{"formula": "diamond cubic Si", "sg": "Fd-3m", "case": "Ga migration by the vacancy mechanism, path: the lowest for long-range travel, on Si's site, paired with a vacancy of Si, charge -1", "xc": "DFT (r2SCAN)", "remark": "this method missed its lab check", "pressure derivative of the migration barrier, dE_m/dP [Å^3]": -14.2, "dE_m/dε for in-plane biaxial strain, (001) plane (ε > 0 in tension, min. over orientations) [meV/%]": 106, "strain derivative of the migration barrier for biaxial strain in the (001) plane (tensile positive), maximum over orientations [meV/%]": 111, "minimum strain derivative of the migration barrier over orientations, uniaxial stress along [110] (tensile strain positive) [meV/%]": -16, "maximum strain derivative of the migration barrier over orientations, uniaxial stress along [110] (tensile strain positive) [meV/%]": 120}
{"formula": "amorphous InGaZnO4", "case": "In atom (bonded to 6 O at 2.12 to 2.34 Å), defect-free, quenched sample 8", "xc": "LAK on r²SCAN geometries", "remark": "such values missed their lab check, which had only other elements; a learned potential made the glass", "QCC C_Q for In-115 [MHz]": 137}
{"formula": "gas-phase reaction MoCl3(OH)2 → MoCl2(OH)2 + Cl", "xc": "a collision-limit estimate on ωB97M-V//PBE0-D3(BJ)", "remark": "not checked against measurements", "log10 of an upper bound on the high-pressure rate constant in s⁻¹ at 200 °C": -8.3, "log10 of an upper bound on the high-pressure rate constant in s⁻¹ at 300 °C": -3.9, "log10 of an upper bound on the high-pressure rate constant in s⁻¹ at 400 °C": -0.8}
{"formula": "the reaction SiHCl* → SiH* + Cl* on Si-terminated tetragonal MoSi2(112)", "xc": "harmonic transition-state theory on r²SCAN+rVV10//rev-vdW-DF2", "remark": "the same calculation in rev-vdW-DF2 missed its lab check on barriers; the surface itself rearranges", "log10 of the backward rate constant in site⁻¹ s⁻¹ at 300 °C and unit coverages": 5.9}
{"formula": "(CH2)_S in free-standing monolayer 2H-MoS2", "xc": "r²SCAN+rVV10", "remark": "a lower bound, as the guest's own compounds aren't counted; not checked against measurements", "neutral-defect formation energy (molybdenum-rich, C from graphite, H from gaseous H2) [eV]": 0.78, "neutral-defect formation energy (sulfur-rich, C from graphite, H from gaseous H2) [eV]": 2.17}
{"formula": "the gas-phase reaction HfCl4(py) → HfCl4 + pyridine", "case": "py: pyridine", "xc": "ωB97M-V//PBE0-D3(BJ)", "remark": "not checked against measurements", "ΔH_diss(298 K) of the bond [kJ/mol]": 97.2, "G(products) − G(reactants) at 298 K and 1 bar [kJ/mol]": 52, "G(products) − G(reactants) at 500 K and 1 bar [kJ/mol]": 19, "G(products) − G(reactants) at 700 K and 1 bar [kJ/mol]": -13}
{"formula": "WCl6 + (CH3)2NNH2 → W(CH3N(CH3)NH)Cl5 + HCl (protonolysis, gas phase)", "xc": "ωB97X-D3(BJ)", "298 K reaction entropy at 1 bar [J/(mol K)]": -21.2, "ZPE correction to ΔH_rxn [kJ/mol]": -10.2}
{"formula": "MnP-type PtGe", "sg": "Pnma", "case": "after r2SCAN structural relaxation, unit cell with b < a < c", "xc": "DFT (r2SCAN)", "G/A (ballistic) across (111) [×10¹⁵ S/m²]": 0.426}